Computed values

Within vdW-DF-C09, a (010)-oriented film of LaYIrGa (about 10 Å thick (on the ordered crystal's own axes)) is found to have a DOS near E_F (about ±0.2 eV) of 0.801 states/eV per atom. Within r2SCAN, Zn substituting for Pd in PdSn5 (Fmmm) (1 in 4) is found to have a unit-cell edge length a of 9.356 angstrom, a unit-cell parameter b of 9.398 angstrom, a c lattice constant of 14.05 angstrom, a doped-site bond distance d_avg, averaged over the 8 nearest neighbours of 2.940 angstrom and a relative change in volume per atom of 1.305 %. Within r2SCAN+D3(BJ), a sheet of ScSiSe3 (R-3) (1 layer) is found to have a theoretical E_g (direct) of 1.653 eV. Fe6In2Sn3Pb (Imm2) was studied in PET-OMat-S (machine-learned potential) (remark: not the ground state), where its enthalpy of formation equals 0.08 eV per atom. Within r2SCAN, a (100)-oriented surface of NpAu2Si2 (I4/mmm) (4.2 Å film) is found to have a magnetic moment per atom of 0.81 Bohr magnetons per atom. Within PBEsol, the (110) surface of Sr2SnO4 (Cmce) (7.8 Å film) is found to have an ionisation energy of 5.03 eV. RbNaCdO2 (C2/c) was studied in PBEsol+D3(BJ) (remark: doubtful: it includes the strain energy of another functional's geometry), where its enthalpy of formation equals -1.25 eV per atom. V6RhGa (Pm-3) was studied in r2SCAN, where its unit-cell edge length a equals 4.746 angstrom. Arsenic on the antimony site (11-fold site) in Ti2Ru3Sb2 (R3m) (1 in 14) was studied in HSE06 (remark: doubtful: it includes the strain energy of another functional's geometry), where its substitutional energy equals 0.19 eV. Within r2SCAN+D3(BJ), tungsten on the tantalum site (site 2 of 3) in 4H(a)-TaSe2 (1 in 16) is found to have a unit-cell edge length a of 3.443 angstrom, a c lattice constant of 25.69 angstrom, a doped-site bond distance d_avg, averaged over the 6 nearest neighbours of 2.558 angstrom and a relative change in volume per atom of -0.311 %. Within PET-OMAD-S (machine-learned potential), a (10-11)-oriented surface of Ir3Zn2 (R-3m) (9.4 Å film) is found to have a surface energy of 2.35 J m⁻². Within r2SCAN+D3(BJ)-ATM, a 2D sheet of WMoS3Se (Pmc21) (3 layers) (remark: doubtful) is found to have an EA of 5.03 eV.